bare W(110) surface, reaction MoCl5 → MoCl5* (between the inhibitors) at a full inhibitor layer of 1-octanethiol (bound by OctSH → C8H17S* + ½ H2; 6.1 per nm²), less one molecule per cell,, slab cell with a surface area of 1.48 nm² by r2SCAN+rVV10 (remark: not checked against measurements; the inhibitors move aside, over an unknown barrier; the top may be a constrained point on the way into the layer) -> apparent activation energy relative to the separated reactants -0.85 eV
Si(100)-(2×1), with one Cl on each dimer atom, MoOCl4 adsorbed, 1.18 nm² cell by optB88-vdW//r2SCAN+rVV10 (remark: not checked against measurements) -> adsorption energy for molecular (undissociated) adsorption, negative if favourable -0.58 eV
hydroxylated monoclinic ZrO2(-111), with 4.5 bridging OH per nm², carrying the product of O-H* + Mo(MeCp)(CO)2(NO) → O-Mo(CO)2(NO)* + MeCpH, reaction Mo(CO)2(NO)* + H2 → Mo(CO)(NO)(H2)* + CO (with further changes of bonds, with the co-reactant's H-H bond parted), slab cell with a surface area of 1.33 nm² by rev-vdW-DF2//r2SCAN+rVV10 (remark: not checked against measurements; the reference surface relaxed to a lower form) -> activation barrier relative to the adsorbed state 1.05 eV, apparent activation energy relative to the separated reactants 0.99 eV, ΔE$_{rxn}$ (separated reactants → adsorbed products) 0.93 eV
a-SiO$_{2}$ with a surface OH coverage of 4.1 per nm², MoO2Cl2 adsorbed on a full inhibitor layer of phenol (bound by phenol + OH* → C6H5O* + H2O; 4.1 per nm²), less one molecule per cell,, slab cell with a surface area of 1.45 nm² by r2SCAN+rVV10 (remark: one patch of a glass that a learned potential made; the slab has a lower form) -> minimum O(molecule)–Si(surface) distance 3.09 angstrom, z(Mo, precursor) − z(top heavy atom, undisturbed layer) -1.7 angstrom, net Bader charge on the adsorbed molecule -0.05 e
bare (100) face of TiN, reaction Mo(CO)6 → Mo(CO)5* + CO* at a full inhibitor layer of trimethoxy(propyl)silane (bound by Si(nPr)(OMe)3 → SiC5H13O2* + CH3O*; 1.7 per nm²), slab cell with a surface area of 1.78 nm² by r2SCAN+rVV10 (remark: not checked against measurements; an unconfirmed saddle) -> apparent activation energy relative to the separated reactants 0.14 eV, activation barrier relative to the adsorbed state 0.78 eV, TS energy on the inhibited surface relative to that on the uninhibited surface, each at its best site 1.23 eV
hydroxylated monoclinic HfO2(-111), with 2.3 terminal OH and 2.3 bridging OH per nm², reaction O-H* + HfCl4 → O-HfCl3* + HCl at a full inhibitor layer of butanethiol (bound by BuSH + OH* → C4H9S* + H2O; 3.8 per nm²), 1.31 nm² cell by HSE06-D3(BJ)//r2SCAN+rVV10 (remark: not checked against measurements; from a constrained structure, not a true saddle; the true top may be higher) -> apparent activation energy relative to the separated reactants 0.39 eV, activation barrier relative to the adsorbed state 1.72 eV, TS energy on the inhibited surface relative to that on the uninhibited surface, each at its best site 3.05 eV
bare Ru(0001), HfCl4 adsorbed on a full inhibitor layer of p-toluidine (bound by toluidine → C7H8N* + ½ H2; 1.9 per nm²), less one molecule per cell,, 1.57 nm² cell by transition-state theory on rev-vdW-DF2//r2SCAN+rVV10 (remark: not checked against measurements; with estimated vibrations) -> Arrhenius activation energy of molecular desorption at 250 °C 2.57 eV, log10 of the first-order rate constant for molecular desorption in s⁻¹ at 150 °C -13.0, log10 of the first-order rate constant for molecular desorption in s⁻¹ at 250 °C -7.1, log10 of the first-order rate constant for molecular desorption in s⁻¹ at 350 °C -3.2
amorphous TiO2 with 4.1 OH per nm², carrying the product of O-H* + Ru(chd)(CO)3 → O-Ru(CO)3(chd·H)*, reaction Ru(CO)3(chd·H)* + H2 → RuH(CO)3(chd·H)* + H* (with that H on an atom that held the fragment), 1.46 nm² slab cell, gas phase at 10 Pa by transition-state theory on rev-vdW-DF2//r2SCAN+rVV10 (remark: not checked against measurements; one patch of a glass that a learned potential made; the product can fall back, so it assumes a further step that takes 1 s; the saddle may be that of another motion; with estimated vibrations) -> log10 of the net rate per site in s⁻¹ at 150 °C, ignoring competing reactions -14.6, log10 of the net rate per site in s⁻¹ at 250 °C, ignoring competing reactions -13.9, log10 of the net rate per site in s⁻¹ at 350 °C, ignoring competing reactions -13.4, log10 of the net rate per site in s⁻¹ at 450 °C, ignoring competing reactions -13.1
amorphous Al2O3 with 7.2 F per nm², reaction Ru(EtCp)2 → Ru(EtCp)* + EtCp* (Ru(EtCp)2 = bis(ethylcyclopentadienyl)ruthenium), 1.11 nm² cell by r2SCAN+rVV10 (remark: an unconfirmed saddle; crowded by its periodic images; one patch of a glass that a learned potential made; the saddle may be that of another motion; the slab has a lower form) -> d$_{TS}$(Ru–F) of the bond formed in the reaction 2.70 angstrom, d$_{TS}$(C–Al) of the bond formed in the reaction 2.03 angstrom, smallest of the 5 scissile ruthenium–carbon bond distances at the transition state 3.10 angstrom, longest ruthenium–carbon distance in the transition state among the 5 such bonds broken in the reaction 4.72 angstrom, lower limit of the transition-state imaginary frequency 45 cm⁻¹
amorphous Ta2O5 with 4.7 OH per nm², carrying the product of O-H* + RuCpEt(CO)2 → O-Ru(C5H5)(CO)2* + C2H6, reaction Ru(C5H5)(CO)2* + H2 → RuH(CO)2* + CpH, 1.27 nm² cell by HSE06-D3(BJ)//r2SCAN+rVV10 (remark: not checked against measurements; a higher saddle may lie on the way; one patch of a glass that a learned potential made; the slab has a lower form) -> activation barrier relative to the adsorbed state 1.29 eV, apparent activation energy relative to the separated reactants 1.19 eV
bare Cu(111) surface, reaction HfCp2Me2 → HfC11H13* + CH3* (HfCp2Me2 = bis(cyclopentadienyl)dimethylhafnium) at a full inhibitor layer of acetylacetone (enol) (bound by Hacac → C5H7O2* + ½ H2; 2.7 per nm²), less one molecule per cell,, 1.48 nm² slab cell, gas phase at 10 Pa by transition-state theory on r2SCAN+rVV10 (remark: not checked against measurements; a lower path may exist; from a constrained structure, not a true saddle; the inhibitors move aside, over an unknown barrier; with estimated vibrations) -> activation energy of the reaction from the adsorbed state, from the local Arrhenius slope at 250 °C 0.94 eV, lg(A/s⁻¹) for the forward reaction of the adsorbed reactant, T = 250 °C 12.0, log10(k/s⁻¹) from the adsorbed state at 250 °C 3.0, common logarithm of the rate coefficient for the reverse process (per second) at 250 °C 6.1, log10 of forward reaction events per site per second at 250 °C, disregarding the reverse reaction -1.9
clean CoSi$_{2}$(111) terminated by a Si-Co-Si trilayer, reaction HfCl4 → HfCl3* + Cl* at a full inhibitor layer of (dimethylamino)trimethylsilane (bound by SiMe3(NMe2) → SiC5H14N* + H*; 2.7 per nm²), less one molecule per cell,, 1.10 nm² slab cell, gas phase at 10 Pa by transition-state theory on optB88-vdW//r2SCAN+rVV10 (remark: not checked against measurements; from a constrained structure, not a true saddle; the product can fall back, so it assumes a further step that takes 1 s; the top may be a constrained point on the way into the layer; with estimated vibrations) -> log10 of the net rate per site in s⁻¹ at 150 °C, ignoring competing reactions -3.9, log10 of the net rate per site in s⁻¹ at 250 °C, ignoring competing reactions -5.6, log10 of the net rate per site in s⁻¹ at 350 °C, ignoring competing reactions -6.8
distorted cubic TaN(100), bare, reaction Hacac → acac* + H* (by O-H scission, with the H going to the surface's N; Hacac = acetylacetone (enol)), 1.54 nm² slab cell, gas phase at 10 Pa by transition-state theory on optB88-vdW//r2SCAN+rVV10 (remark: r2SCAN+rVV10 missed its lab check on sticking probabilities; a lower path may exist; a structure isn't fully relaxed; its electronic state is in doubt; the ideal slab's distortion is peculiar to this cell) -> activation energy of the reaction from the adsorbed state, from the local Arrhenius slope at 250 °C 1.25 eV, log10(k/s⁻¹) from the adsorbed state at 250 °C 1.1, common logarithm of the rate coefficient for the reverse process (per second) at 250 °C 0.4, log10 of forward reaction events per site per second at 250 °C, disregarding the reverse reaction 1.1
(0001)-oriented wurtzite ZnO with a hydroxyl-terminated surface carrying 5.6 bridged OH groups/nm², reaction HfCl4 → HfCl3* + Cl* at a full inhibitor layer of aniline (bound by aniline + OH* → C6H6N* + H2O; 4.9 per nm²), less one molecule per cell,, 1.44 nm² slab cell, gas phase at 10 Pa by transition-state theory on optB88-vdW//r2SCAN+rVV10 (remark: not checked against measurements; from a constrained structure, not a true saddle; the polar slab has an unscreened field; the top may be a constrained point on the way into the layer; with estimated vibrations) -> activation energy of the reaction from the adsorbed state, from the local Arrhenius slope at 250 °C 1.09 eV, log10(k/s⁻¹) from the adsorbed state at 250 °C 1.1, log10 of the fraction of impinging molecules that react at 250 °C -9.5
La$_{2}$O$_{3}$(0001) (hexagonal, hydroxylated, 10.0 OH/nm²), HfCl4 adsorbed on a full inhibitor layer of aniline (bound by aniline + OH* → C6H6N* + H2O; 3.3 per nm²), 1.20 nm² slab cell, gas phase at 10 Pa by transition-state theory on optB88-vdW//r2SCAN+rVV10 (remark: not checked against measurements; the slab has a lower form; the surface has many forms, and lower ones may exist; with estimated vibrations) -> log10 of the equilibrium fractional coverage of the molecular (non-dissociated) precursor state at 250 °C, ignoring its reactions -8.3
Mo(110) (clean) vs. a-SiO$_{2}$ (4.1 OH nm⁻²), initial uptake of (2,4-dimethylpentadienyl)(ethylcyclopentadienyl)ruthenium with no inhibitor, at 10 Pa precursor by transition-state theory on r2SCAN+rVV10 (no better than guessing on published processes) (remark: this method missed its lab check on sticking probabilities; first steps on ideal surfaces, not a film's selectivity; one patch of a glass that a learned potential made; the limits are for a further step that takes 1 s or no time; the slab has a lower form; this approach missed its lab check on selectivity; uptake on Mo(110) may be too high; uptake on SiO2 is rough) -> lower limit of log10 of the uptake-rate ratio Mo(110)/SiO$_{2}$ at 150 °C 0.0, upper limit of log10(R_Mo(110)/R_SiO$_{2}$) for uptake at 150 °C 7.8
a-InGaZnO$_{4}$ with a surface OH coverage of 6.9 per nm², reaction O-H* + MoF6 → O-MoF5* + HF (with that O pulled off the surface in the product's settled form), 1.16 nm² slab cell, gas phase at 10 Pa by transition-state theory on ωB97M-V//r2SCAN+rVV10 (remark: r2SCAN+rVV10 missed its lab check on sticking probabilities; a lower, reacted state exists; includes a rearrangement of the surface; one patch of a glass that a learned potential made; other bonds change too; the slab has a lower form; with estimated vibrations) -> log10 of the net rate per site in s⁻¹ at 150 °C, ignoring competing reactions 0.3, log10 of the net rate per site in s⁻¹ at 250 °C, ignoring competing reactions 3.0, log10 of the net rate per site in s⁻¹ at 350 °C, ignoring competing reactions 4.0, log10 of the net rate per site in s⁻¹ at 450 °C, ignoring competing reactions 4.1
bare Co(0001) surface, reaction CCTBA → C12H9Co2O6* + H* (by C-H scission; CCTBA = dicobalt hexacarbonyl tert-butylacetylene), slab cell with a surface area of 1.47 nm² by RPBE//r2SCAN+rVV10 (remark: not checked against measurements) -> ΔE$_{rxn}$ (separated reactants → adsorbed products) -1.03 eV
hydroxylated rutile SnO$_{2}$(110), with 4.7 terminal OH and 4.7 bridging OH per nm², reaction Ru(tmm)(CO)3 → Ru(tmm)(CO)2* + CO (Ru(tmm)(CO)3 = tricarbonyl(trimethylenemethane)ruthenium) at a full inhibitor layer of (dimethylamino)trimethylsilane (bound by SiMe3(NMe2) + H* → SiC3H9* + C2H7N; 2.3 per nm²), less one molecule per cell,, 1.29 nm² slab cell, gas phase at 10 Pa by transition-state theory on optB88-vdW//r2SCAN+rVV10 (remark: not checked against measurements; an unconfirmed saddle; sensitive to the slab's thickness; with estimated vibrations) -> activation energy of the reaction from the adsorbed state, from the local Arrhenius slope at 250 °C 1.63 eV, log10(k/s⁻¹) from the adsorbed state at 250 °C -1.8, common logarithm of the rate coefficient for the reverse process (per second) at 250 °C 10.6, log10 of the fraction of impinging molecules that react at 250 °C -11.9
Mo(110)-(2×1)-O (0.5 ML, threefold hollow sites), reaction [C4H9S]* + Ru(EtCp)2 → EtCp* + [C4H9S]Ru(EtCp) (Ru(EtCp)2 = bis(ethylcyclopentadienyl)ruthenium) at a full inhibitor layer of butanethiol (bound by BuSH → C4H9S* + ½ H2; 5.0 per nm²), less one molecule per cell,, 1.82 nm² slab cell, gas phase at 10 Pa by transition-state theory on rev-vdW-DF2//r2SCAN+rVV10 (remark: not checked against measurements; a higher saddle may lie on the way; from a constrained structure, not a true saddle; the reference layer relaxed to a lower form; with estimated vibrations) -> log10(k/s⁻¹) from the adsorbed state at 250 °C -20.7
uncovered WC(0001) terminated by W, reaction HfCp(NMe2)3 → Hf(NMe2)3* + C5H5* (HfCp(NMe2)3 = (cyclopentadienyl)tris(dimethylamido)hafnium), slab cell with a surface area of 0.88 nm² by r2SCAN+rVV10 (remark: crowded by its periodic images) -> Bader charge of the reacting W atom at the transition state 0.97 e, Bader charge of the reacting Hf atom at the transition state 2.05 e
native oxide of Co metal (wurtzite CoO(0001) model, 5.7 bridging OH groups per nm²), reaction [C4H9O3P]* + Ru(tmm)(CO)3 → [C4H9O3P]Ru(tmm)(CO)2* + CO (Ru(tmm)(CO)3 = tricarbonyl(trimethylenemethane)ruthenium) at a full inhibitor layer of butylphosphonic acid (bound by BuPO3H2 → PC4H10O3* + H*; 2.8 per nm²), less one molecule per cell,, slab cell with a surface area of 1.40 nm² by r2SCAN+rVV10 (remark: an unconfirmed saddle) -> Ru–O distance between the reacting atoms in the transition state 2.64 angstrom, Ru–C distance between the reacting atoms in the transition state 2.69 angstrom
amorphous MoO3 with 4.1 OH per nm² (a model of molybdenum's native oxide), reaction Mo(C6H6)2 → C12H11Mo* + H* (by C-H scission, and then H2O leaves to the gas, taking the surface's OH with it), 1.46 nm² cell, gas at 10 Pa by transition-state theory on rev-vdW-DF2//r2SCAN+rVV10 (remark: not checked against measurements; a structure isn't fully relaxed; one patch of a glass that a learned potential made; other bonds change too; the path was followed in a higher electronic state) -> Arrhenius activation energy of the gaseous product's desorption step, 250 °C 0.77 eV, 250 °C desorption rate constant of the gaseous product, as log10(k/s⁻¹) 9.6